First-principles data

Task: estimate the r2SCAN result for C$_{2}$GeSi (P3m1).
Answer: mass density 4.66 g/cm^3, energy relative to competing phases 205 meV atom⁻¹ and cohesive energy E$_{c}$ 5.89 eV per atom

Q: What does r²SCAN+rVV10 give for Au$_{2}$CaSi$_{2}$ (I4/mmm)?
A: The mass density is 8.73 g/cm^3, the energy relative to competing phases is -12 meV atom⁻¹, the cohesive energy E$_{c}$ is 4.40 eV per atom and the N(E$_{F}$) is 0.25 per eV per atom.

Q: What does r2SCAN give for V6O7 (Fm-3m)?
A: The mass density is 5.64 g/cm^3, the cohesive energy E$_{c}$ is 6.05 eV per atom and the N(E$_{F}$) is 0.24 per eV per atom.

Q: What does r²SCAN+rVV10 give for Ba$_{11}$O$_{24}$RaTe$_{4}$ (I4$_{1}$/a)?
A: The mass density is 6.66 g/cm^3, the energy relative to competing phases is 6 meV atom⁻¹ and the cohesive energy E$_{c}$ is 5.18 eV per atom.

Q: What does r2SCAN give for AlCa$_{2}$GaO$_{5}$ (Ima2)?
A: The mass density is 4.03 g/cm^3, the energy relative to competing phases is 16 meV atom⁻¹ and the cohesive energy E$_{c}$ is 5.72 eV per atom.

Task: estimate the r²SCAN+U result for LaNiO$_{4}$ (P$\bar{1}$).
Answer: mass density 5.62 g/cm^3 and energy relative to competing phases 169 meV atom⁻¹

Q: What does r2SCAN give for MgN$_{4}$Ti$_{2}$W (P6$_{3}$/mmc)?
A: The mass density is 7.61 g/cm^3, the energy relative to competing phases is 236 meV atom⁻¹, the cohesive energy E$_{c}$ is 6.05 eV per atom and the N(E$_{F}$) is 0.41 per eV per atom.

Q: What does r²SCAN+rVV10 give for Cl$_{2}$FGaO$_{3}$S (P$\bar{1}$)?
A: The mass density is 2.57 g/cm^3, the energy relative to competing phases is 47 meV atom⁻¹ and the cohesive energy E$_{c}$ is 3.77 eV per atom.

Task: estimate the r2SCAN result for Ga$_{4}$In$_{2}$O$_{9}$ (P$\bar{3}$c1).
Answer: mass density 6.77 g/cm^3, energy relative to competing phases 49 meV atom⁻¹ and cohesive energy E$_{c}$ 4.71 eV per atom

Task: estimate the PBEsol result for Ir$_{3}$Ti$_{4}$ (C2/m).
Answer: mass density 12.34 g/cm^3, energy relative to competing phases 33 meV atom⁻¹ and N(E$_{F}$) 0.83 per eV per atom

Q: What does r2SCAN give for As$_{2}$GeSi (Cm)?
A: The mass density is 3.81 g/cm^3, the energy relative to competing phases is 47 meV atom⁻¹ and the cohesive energy E$_{c}$ is 3.61 eV per atom.

Q: What does r2SCAN give for B$_{5}$BeZr$_{3}$ (Amm2)?
A: The mass density is 5.79 g/cm^3, the energy relative to competing phases is 14 meV atom⁻¹, the cohesive energy E$_{c}$ is 6.69 eV per atom and the N(E$_{F}$) is 0.19 per eV per atom.

Q: What does r2SCAN give for GeOsY (Pnma)?
A: The mass density is 10.41 g/cm^3, the energy relative to competing phases is 82 meV atom⁻¹, the cohesive energy E$_{c}$ is 5.94 eV per atom and the N(E$_{F}$) is 0.84 per eV per atom.

Q: What does r²SCAN+rVV10 give for LiMgNaTe$_{2}$ (P3m1)?
A: The mass density is 3.72 g/cm^3 and the cohesive energy E$_{c}$ is 3.04 eV per atom.

Q: What does r2SCAN give for Cu$_{8}$GaMg$_{8}$Sn$_{7}$ (F$\bar{4}$3m)?
A: The mass density is 5.72 g/cm^3, the energy relative to competing phases is 23 meV atom⁻¹, the cohesive energy E$_{c}$ is 3.11 eV per atom and the N(E$_{F}$) is 0.33 per eV per atom.

Task: estimate the r2SCAN result for Al$_{2}$CdSb$_{4}$Sn (I$\bar{4}$).
Answer: mass density 5.01 g/cm^3, energy relative to competing phases 11 meV atom⁻¹ and cohesive energy E$_{c}$ 2.87 eV per atom